{"formula": "Ga₃InAs₃Sb", "sg": "Cm", "case": "(010) facet, 10.4 Å thick film", "xc": "PET-OMAD-S (machine-learned potential)", "surface energy [J/m2]": 0.5}